First-principles data

LAK predicts that HfTi$_3$C$_2$Se$_2$ [P3m1] (remark: doubtful: it includes the strain energy of another functional's geometry) has a formation enthalpy of -1.1 eV per atom.

MACE-MPA-0+D3(BJ) (machine-learned potential) predicts that In$_3$GaPAs$_3$ [P3m1] ((0001)-plane biaxial strain: -1.5%) has an average volume per atom of 26 Å3/atom.

r2SCAN gives Ta$_4$TiCrFe$_2$ [P4/mmm] (fixed Ta$_4$TiNbFe$_2$ cell) (remark: doubtful) a D(E) averaged from about 0.2 eV below to about 0.2 eV above E$_F$ of 0.653 states/eV per atom, a spin polarisation near the Fermi level of 26.43 %, a maximum site-projected spin moment of 1.608 μB and an orbital magnetic moment of the most magnetic element of 0.039 μB.

LDA gives Pb3F4Br2 [P-3m1] a lowest optical phonon frequency at Γ (imaginary shown as negative) of 28.67 cm^-1.

HISS+SOC predicts that PdAu$_6$In [I4/mmm] has a D(E) averaged from about 0.2 eV below to about 0.2 eV above E$_F$ of 0.232 states/eV per atom.

r2SCAN predicts that LaCuGe [P-6m2] (-0.75% biaxial strain in the (0001) plane) has an average volume per atom of 22 Å3/atom.

r2SCAN predicts that Sc2C [P-3m1] has an elastic stiffness constant C$_{44}$ of -6.33 GPa.

r2SCAN predicts that Sr$_2$YO$_3$ [P-3m1] (P-3m1-ordered, unlike-pair fraction 33%) has an average volume per atom of 16 Å3/atom.

MACE-MPA-0 (machine-learned potential) gives In8As7Sb [I-42m] a G$_{VRH}$ of 19.33 GPa, an isotropic Young's modulus in the Voigt–Reuss–Hill (VRH) scheme of 51.30 GPa, an elastic stiffness constant C$_{11}$ of 64.09 GPa, an elastic stiffness constant C$_{12}$ of 42.37 GPa, an elastic stiffness constant C$_{13}$ of 42.27 GPa and an elastic stiffness constant C$_{33}$ of 63.45 GPa.

PBEsol predicts that TiNb3Ga4 [Pmm2] (+3% biaxial strain in the (001) plane) has a calculated E$_{gap}$ of 0.0 eV.

r2SCAN gives MgAg2SiTeSe3 [P1] a mass density of 4.956 g cm⁻³ and an avg. NN distance r$_{NN}$ of 2.448 Å.

mBEEF predicts that PtSiCSn [Pmm2] (remark: doubtful: it includes the strain energy of another functional's geometry) has a formation enthalpy of 0.2 eV per atom.